Relaxed structures from a DFT study of interstitial H at the perfect screw dislocation in BN (F-43m)

They can include metastable forms and reference structures, such as a clean host or a free molecule. Learned potentials proposed many of the starting structures, and made any amorphous part.

The defect in the perfect supercell (B288HN288, net moment 1 μB), relaxed in r2SCAN:
577
Lattice="13.2641 -12.5055 0 13.2641 12.5055 0 0 0 10.2107" pbc="T T T"
N 13.263 -10.943 -0.001
B 14.737 -10.423 -0.001
N 10.316 -8.858 -0.001
N 14.736 -8.86 -0.001
B 11.789 -8.337 -0.001
B 16.209 -8.34 -0.001
N 7.368 -6.773 -0.001
N 11.788 -6.774 -0.001
N 16.207 -6.779 0
B 8.841 -6.253 -0.001
B 13.261 -6.254 -0.001
B 17.681 -6.264 0.005
N 8.841 -4.69 -0.001
N 13.26 -4.69 0
N 17.669 -4.711 0.025
B 5.894 -4.169 -0.001
B 10.314 -4.169 -0.001
B 14.732 -4.169 0.001
B 19.164 -4.173 0.008
N 5.894 -2.606 -0.001
N 10.315 -2.606 -0.001
N 14.731 -2.605 0.002
N 19.174 -2.584 0.025
N 23.582 -2.605 -0.001
B 2.947 -2.084 -0.001
B 7.368 -2.085 -0.001
B 11.788 -2.084 -0.001
B 16.2 -2.077 0.003
B 20.641 -2.077 0.005
N 2.947 -0.522 -0.001
N 7.368 -0.522 -0.001
N 11.789 -0.521 -0.001
N 16.208 -0.516 0.002
N 20.636 -0.516 0
N 25.054 -0.521 -0.001
B 0 0 -0.001
B 4.421 -0.001 -0.001
B 8.842 -0.001 -0.001
B 13.262 0 -0.001
B 17.683 0.005 0.001
B 22.108 0.003 -0.001
N 4.421 1.562 -0.001
N 8.842 1.562 -0.001
N 13.263 1.564 -0.001
N 17.684 1.566 0
N 22.107 1.565 -0.001
B 5.895 2.082 -0.001
B 10.316 2.083 -0.001
B 14.736 2.085 -0.001
B 19.158 2.086 -0.001
B 23.58 2.085 -0.001
N 5.895 3.645 -0.001
N 10.316 3.647 -0.001
N 14.737 3.648 -0.001
N 19.158 3.649 -0.001
B 7.37 4.165 0
B 11.79 4.168 -0.001
B 16.21 4.17 -0.001
B 20.632 4.169 -0.001
N 7.371 5.726 0.002
N 11.79 5.731 -0.001
N 16.211 5.732 -0.001
B 8.845 6.251 0
B 13.264 6.253 -0.001
B 17.684 6.253 -0.001
N 8.848 7.815 0.002
N 13.264 7.816 -0.001
N 17.685 7.816 -0.001
B 10.319 8.337 0.001
B 14.738 8.337 -0.001
N 14.738 9.9 -0.001
B 11.791 10.421 -0.001
B 12.526 -10.422 1.276
N 12.526 -8.859 1.276
N 16.948 -8.86 1.276
B 9.578 -8.337 1.276
B 13.999 -8.338 1.276
N 9.578 -6.774 1.276
N 13.998 -6.775 1.276
N 18.423 -6.78 1.278
B 6.631 -6.253 1.276
B 11.051 -6.253 1.276
B 15.471 -6.255 1.276
N 6.631 -4.69 1.276
N 11.051 -4.69 1.276
N 15.468 -4.69 1.278
N 19.9 -4.693 1.282
B 8.104 -4.169 1.276
B 12.524 -4.169 1.276
B 16.941 -4.172 1.285
B 21.374 -4.169 1.278
N 3.684 -2.606 1.276
N 8.104 -2.606 1.276
N 12.524 -2.605 1.276
N 16.947 -2.605 1.276
N 21.375 -2.605 1.278
B 5.157 -2.085 1.276
B 9.578 -2.085 1.276
B 13.996 -2.084 1.277
B 18.423 -2.077 1.285
B 22.846 -2.084 1.277
N 0.737 -0.521 1.276
N 5.158 -0.522 1.276
N 9.578 -0.522 1.276
N 13.998 -0.52 1.276
N 18.42 -0.516 1.278
N 22.844 -0.52 1.276
B 2.21 -0.001 1.276
B 6.631 -0.001 1.276
B 11.052 0 1.276
B 15.472 0.003 1.277
B 19.896 0.003 1.276
B 24.318 0 1.276
N 2.21 1.562 1.276
N 6.632 1.562 1.276
N 11.052 1.563 1.276
N 15.473 1.565 1.276
N 19.895 1.565 1.276
N 24.317 1.563 1.276
B 3.684 2.083 1.276
B 8.106 2.082 1.276
B 12.526 2.084 1.276
B 16.947 2.087 1.276
B 21.369 2.085 1.276
N 8.106 3.645 1.276
N 12.527 3.647 1.276
N 16.947 3.649 1.276
N 21.369 3.648 1.276
B 5.158 4.165 1.277
B 9.58 4.167 1.276
B 14 4.169 1.276
B 18.421 4.17 1.276
N 9.581 5.73 1.276
N 14.001 5.732 1.276
N 18.421 5.732 1.276
B 6.633 6.248 1.278
B 11.054 6.252 1.276
B 15.474 6.253 1.276
N 11.055 7.816 1.276
N 15.474 7.816 1.276
B 12.528 8.337 1.276
B 16.948 8.337 1.276
N 12.528 9.9 1.276
B 14.001 10.421 1.276
N 13.263 -10.943 2.552
B 14.737 -10.422 2.552
N 10.315 -8.858 2.552
N 14.737 -8.859 2.552
B 11.789 -8.337 2.552
B 16.211 -8.338 2.552
N 7.368 -6.774 2.552
N 11.788 -6.774 2.552
N 16.21 -6.775 2.552
B 8.841 -6.253 2.552
B 13.262 -6.253 2.552
B 17.685 -6.255 2.553
N 8.841 -4.69 2.552
N 13.26 -4.69 2.553
N 17.684 -4.691 2.556
B 5.894 -4.169 2.552
B 10.314 -4.169 2.552
B 14.733 -4.169 2.553
B 19.159 -4.169 2.555
N 5.894 -2.606 2.552
N 10.314 -2.606 2.552
N 14.735 -2.605 2.552
N 19.159 -2.605 2.556
N 23.583 -2.605 2.553
B 2.947 -2.084 2.552
B 7.368 -2.085 2.552
B 11.788 -2.084 2.552
B 16.209 -2.083 2.552
B 20.634 -2.084 2.553
N 2.947 -0.522 2.552
N 7.368 -0.522 2.552
N 11.788 -0.521 2.552
N 16.209 -0.519 2.552
N 20.633 -0.52 2.552
N 25.055 -0.521 2.552
B 0 0 2.552
B 4.421 -0.001 2.552
B 8.842 -0.001 2.552
B 13.262 0.001 2.552
B 17.683 0.003 2.553
B 22.107 0 2.552
N 4.421 1.562 2.552
N 8.842 1.562 2.552
N 13.262 1.564 2.552
N 17.684 1.566 2.553
N 22.106 1.564 2.552
B 5.895 2.082 2.552
B 10.316 2.083 2.552
B 14.736 2.086 2.552
B 19.158 2.086 2.552
B 23.58 2.084 2.552
N 5.895 3.644 2.553
N 10.316 3.646 2.552
N 14.737 3.648 2.552
N 19.158 3.648 2.552
B 7.369 4.166 2.552
B 11.79 4.168 2.552
B 16.21 4.17 2.552
B 20.632 4.169 2.552
N 7.37 5.729 2.553
N 11.79 5.731 2.552
N 16.211 5.732 2.552
B 8.844 6.251 2.552
B 13.264 6.253 2.552
B 17.684 6.253 2.552
N 8.845 7.815 2.553
N 13.265 7.816 2.552
N 17.685 7.816 2.552
B 10.319 8.337 2.552
B 14.738 8.337 2.552
N 14.738 9.9 2.552
B 11.791 10.421 2.552
B 12.527 -10.421 3.828
N 12.526 -8.858 3.828
N 16.948 -8.859 3.828
B 9.578 -8.337 3.828
B 14 -8.338 3.828
N 9.578 -6.774 3.828
N 13.999 -6.774 3.828
N 18.422 -6.776 3.828
B 6.631 -6.253 3.828
B 11.051 -6.253 3.828
B 15.473 -6.253 3.828
N 6.631 -4.69 3.828
N 11.051 -4.69 3.828
N 15.472 -4.69 3.828
N 19.897 -4.691 3.828
B 8.104 -4.169 3.828
B 12.524 -4.169 3.828
B 16.947 -4.169 3.828
B 21.371 -4.169 3.828
N 3.684 -2.606 3.828
N 8.104 -2.606 3.828
N 12.524 -2.605 3.828
N 16.947 -2.605 3.828
N 21.371 -2.605 3.828
B 5.157 -2.085 3.828
B 9.578 -2.085 3.828
B 13.998 -2.084 3.828
B 18.421 -2.084 3.828
B 22.845 -2.084 3.828
N 0.737 -0.521 3.828
N 5.158 -0.522 3.828
N 9.578 -0.522 3.828
N 13.999 -0.52 3.828
N 18.421 -0.519 3.828
N 22.844 -0.521 3.828
B 2.21 0 3.828
B 6.631 -0.001 3.828
B 11.052 0 3.828
B 15.473 0.001 3.828
B 19.895 0.001 3.828
B 24.318 0 3.828
N 2.21 1.562 3.828
N 6.632 1.561 3.828
N 11.052 1.563 3.828
N 15.473 1.565 3.828
N 19.895 1.564 3.828
N 24.317 1.563 3.828
B 3.684 2.083 3.828
B 8.106 2.082 3.828
B 12.526 2.084 3.828
B 16.947 2.086 3.828
B 21.369 2.085 3.828
N 8.106 3.645 3.828
N 12.527 3.647 3.828
N 16.947 3.649 3.828
N 21.369 3.648 3.828
B 5.158 4.166 3.828
B 9.58 4.167 3.828
B 14 4.169 3.828
B 18.421 4.17 3.828
N 9.58 5.73 3.828
N 14.001 5.732 3.828
N 18.421 5.732 3.828
B 6.632 6.251 3.828
B 11.054 6.252 3.828
B 15.474 6.253 3.828
N 11.055 7.815 3.828
N 15.475 7.816 3.828
B 12.528 8.337 3.828
B 16.948 8.337 3.828
N 12.528 9.9 3.828
B 14.001 10.421 3.828
N 13.263 -10.943 5.104
B 14.737 -10.422 5.104
N 10.315 -8.858 5.104
N 14.737 -8.859 5.104
B 11.789 -8.337 5.104
B 16.211 -8.338 5.104
N 7.368 -6.774 5.104
N 11.788 -6.774 5.104
N 16.21 -6.775 5.104
B 8.841 -6.253 5.104
B 13.262 -6.253 5.104
B 17.685 -6.255 5.103
N 8.841 -4.69 5.104
N 13.26 -4.69 5.104
N 17.684 -4.691 5.101
B 5.894 -4.169 5.104
B 10.314 -4.169 5.104
B 14.733 -4.169 5.103
B 19.159 -4.169 5.102
N 5.894 -2.606 5.104
N 10.314 -2.606 5.104
N 14.735 -2.605 5.104
N 19.159 -2.605 5.101
N 23.583 -2.605 5.104
B 2.947 -2.084 5.104
B 7.368 -2.085 5.104
B 11.788 -2.084 5.104
B 16.209 -2.083 5.104
B 20.634 -2.084 5.103
N 2.947 -0.522 5.104
N 7.368 -0.522 5.104
N 11.788 -0.521 5.104
N 16.209 -0.519 5.104
N 20.633 -0.52 5.104
N 25.055 -0.521 5.104
B 0 0 5.104
B 4.421 -0.001 5.104
B 8.842 -0.001 5.104
B 13.262 0.001 5.104
B 17.683 0.003 5.103
B 22.107 0 5.104
N 4.421 1.562 5.104
N 8.842 1.562 5.104
N 13.262 1.564 5.104
N 17.684 1.566 5.104
N 22.106 1.564 5.104
B 5.895 2.082 5.104
B 10.316 2.083 5.104
B 14.736 2.086 5.104
B 19.158 2.086 5.104
B 23.58 2.084 5.104
N 5.895 3.644 5.104
N 10.316 3.646 5.104
N 14.737 3.648 5.104
N 19.158 3.648 5.104
B 7.369 4.166 5.104
B 11.79 4.168 5.104
B 16.21 4.17 5.104
B 20.632 4.169 5.104
N 7.37 5.729 5.104
N 11.791 5.731 5.104
N 16.211 5.732 5.104
B 8.844 6.251 5.104
B 13.264 6.253 5.104
B 17.684 6.253 5.104
N 8.845 7.815 5.104
N 13.265 7.816 5.104
N 17.685 7.816 5.104
B 10.319 8.337 5.104
B 14.738 8.337 5.104
N 14.738 9.9 5.104
B 11.791 10.421 5.104
B 12.526 -10.422 6.381
N 12.526 -8.859 6.381
N 16.948 -8.86 6.38
B 9.578 -8.337 6.381
B 13.999 -8.338 6.381
N 9.578 -6.774 6.381
N 13.998 -6.775 6.38
N 18.423 -6.78 6.378
B 6.631 -6.253 6.381
B 11.051 -6.253 6.381
B 15.471 -6.255 6.38
N 6.631 -4.69 6.381
N 11.051 -4.69 6.381
N 15.468 -4.69 6.378
N 19.9 -4.693 6.375
B 8.104 -4.169 6.381
B 12.524 -4.169 6.38
B 16.941 -4.172 6.371
B 21.374 -4.169 6.379
N 3.684 -2.606 6.381
N 8.104 -2.606 6.381
N 12.524 -2.605 6.38
N 16.946 -2.605 6.38
N 21.375 -2.605 6.378
B 5.157 -2.085 6.381
B 9.578 -2.085 6.381
B 13.997 -2.084 6.379
B 18.423 -2.077 6.371
B 22.847 -2.084 6.38
N 0.737 -0.521 6.381
N 5.158 -0.522 6.381
N 9.578 -0.522 6.381
N 13.998 -0.52 6.38
N 18.42 -0.516 6.378
N 22.845 -0.52 6.38
B 2.21 -0.001 6.381
B 6.631 -0.001 6.381
B 11.052 0 6.381
B 15.472 0.003 6.379
B 19.896 0.003 6.38
B 24.318 0 6.381
N 2.21 1.562 6.381
N 6.632 1.562 6.381
N 11.052 1.563 6.381
N 15.473 1.565 6.38
N 19.895 1.565 6.38
N 24.317 1.563 6.381
B 3.684 2.083 6.381
B 8.106 2.082 6.38
B 12.526 2.084 6.381
B 16.947 2.087 6.38
B 21.369 2.085 6.381
N 8.106 3.645 6.38
N 12.527 3.647 6.381
N 16.947 3.649 6.381
N 21.369 3.648 6.381
B 5.158 4.165 6.38
B 9.58 4.167 6.38
B 14 4.169 6.381
B 18.421 4.17 6.381
N 9.581 5.73 6.38
N 14.001 5.732 6.381
N 18.421 5.732 6.381
B 6.633 6.248 6.379
B 11.054 6.252 6.38
B 15.474 6.253 6.381
N 11.055 7.816 6.38
N 15.474 7.816 6.381
B 12.528 8.337 6.38
B 16.948 8.337 6.381
N 12.528 9.9 6.381
B 14.001 10.421 6.381
N 17.669 -4.712 7.631
B 19.164 -4.173 7.648
N 19.174 -2.584 7.632
N 13.263 -10.943 7.657
B 14.737 -10.423 7.657
N 10.316 -8.858 7.657
N 14.736 -8.86 7.657
B 11.789 -8.337 7.657
B 16.209 -8.34 7.657
N 7.368 -6.773 7.657
N 11.788 -6.774 7.657
N 16.207 -6.779 7.657
B 8.841 -6.253 7.657
B 13.261 -6.254 7.657
B 17.681 -6.264 7.651
N 8.841 -4.69 7.657
N 13.26 -4.69 7.656
B 5.894 -4.169 7.657
B 10.314 -4.169 7.657
B 14.732 -4.169 7.655
N 5.894 -2.606 7.657
N 10.315 -2.606 7.657
N 14.731 -2.605 7.655
N 23.582 -2.605 7.657
B 2.947 -2.084 7.657
B 7.368 -2.085 7.657
B 11.788 -2.084 7.657
B 16.2 -2.077 7.653
B 20.641 -2.077 7.651
N 2.947 -0.522 7.657
N 7.368 -0.522 7.657
N 11.789 -0.521 7.657
N 16.208 -0.516 7.655
N 20.636 -0.516 7.657
N 25.054 -0.521 7.657
B 0 0 7.657
B 4.421 -0.001 7.657
B 8.842 -0.001 7.657
B 13.262 0 7.657
B 17.683 0.005 7.655
B 22.108 0.003 7.657
N 4.421 1.562 7.657
N 8.842 1.562 7.657
N 13.263 1.564 7.657
N 17.684 1.566 7.656
N 22.107 1.565 7.657
B 5.895 2.082 7.657
B 10.316 2.083 7.657
B 14.736 2.085 7.657
B 19.158 2.086 7.657
B 23.58 2.085 7.657
N 5.895 3.645 7.657
N 10.316 3.647 7.657
N 14.737 3.648 7.657
N 19.158 3.649 7.657
B 7.37 4.165 7.656
B 11.79 4.168 7.657
B 16.21 4.17 7.657
B 20.632 4.169 7.657
N 7.371 5.726 7.655
N 11.79 5.731 7.657
N 16.211 5.732 7.657
B 8.845 6.251 7.656
B 13.264 6.253 7.657
B 17.684 6.253 7.657
N 8.848 7.815 7.655
N 13.264 7.816 7.657
N 17.685 7.816 7.657
B 10.319 8.337 7.656
B 14.738 8.337 7.657
N 14.738 9.9 7.657
B 11.791 10.421 7.657
B 12.526 -10.422 8.934
N 12.526 -8.859 8.934
N 16.947 -8.86 8.934
B 9.579 -8.336 8.934
B 13.999 -8.339 8.934
N 9.578 -6.774 8.934
N 13.998 -6.776 8.934
N 18.422 -6.776 8.934
B 6.631 -6.253 8.934
B 11.052 -6.253 8.934
B 15.47 -6.257 8.934
N 6.631 -4.69 8.934
N 11.051 -4.69 8.934
N 15.465 -4.693 8.934
N 19.926 -4.712 8.934
B 8.104 -4.169 8.934
B 12.524 -4.169 8.934
B 16.936 -4.173 8.933
B 21.382 -4.173 8.934
H 18.421 -3.648 8.933
N 3.684 -2.606 8.934
N 8.105 -2.606 8.934
N 12.524 -2.606 8.934
N 16.917 -2.584 8.933
N 21.371 -2.605 8.934
B 5.157 -2.085 8.934
B 9.578 -2.085 8.934
B 13.997 -2.084 8.934
B 18.421 -2.072 8.933
B 22.845 -2.084 8.934
N 0.737 -0.521 8.934
N 5.158 -0.522 8.934
N 9.578 -0.522 8.934
N 13.999 -0.52 8.934
N 18.421 -0.512 8.934
N 22.845 -0.52 8.934
B 2.21 -0.001 8.934
B 6.631 -0.001 8.934
B 11.052 0 8.934
B 15.472 0.003 8.934
B 19.898 0.004 8.934
B 24.318 0 8.934
N 2.21 1.562 8.934
N 6.632 1.562 8.934
N 11.053 1.563 8.934
N 15.473 1.565 8.934
N 19.896 1.566 8.934
N 24.317 1.563 8.934
B 3.684 2.083 8.934
B 8.105 2.083 8.934
B 12.526 2.084 8.934
B 16.947 2.086 8.934
B 21.37 2.086 8.934
N 8.106 3.645 8.934
N 12.526 3.647 8.934
N 16.947 3.649 8.934
N 21.369 3.648 8.934
B 5.158 4.166 8.934
B 9.58 4.167 8.934
B 14 4.169 8.934
B 18.421 4.17 8.934
N 9.58 5.731 8.934
N 14 5.732 8.934
N 18.421 5.732 8.934
B 6.639 6.242 8.934
B 11.054 6.252 8.934
B 15.474 6.253 8.934
N 11.055 7.816 8.934
N 15.474 7.816 8.934
B 12.528 8.337 8.934
B 16.948 8.337 8.934
N 12.528 9.9 8.934
B 14.001 10.421 8.934
